First-principles data

Calculations on a H interstitial in GaYS$_{3}$ [#40] with DD-RSH-CAM yield a transition level ε(+/−) measured from the VBM of 2.63 eV and a transition level ε(+/−) measured down from the CBM of 0.93 eV.
With DFT-HSE06, we obtain for a (100) slab of K$_{2}$InCl$_{5}$·H$_{2}$O [#62] (terminated by 2 H, with O, Cl and 2 Cl beneath, from the bulk band edges) an E$_{vac}$ − E$_{VBM}$ of 7.84 eV.
With DFT-r2SCAN, we obtain for a (10$\bar{1}$1) slab of PtGdP [#187] (Pt-terminated, with Gd beneath and, on the other side, P-terminated, with Gd beneath) an average surface energy of 1.20 J m⁻² and a mean tensile surface stress averaged over in-plane directions of 0.4 N/m.
With HSE06 on a learned potential's paths, we obtain for Pr vacancy diffusion in trigonal PrCrTeO₆ [P3̄1c] (ion charge: 3, path: the easiest) a barrier height for migration of 3.79 eV.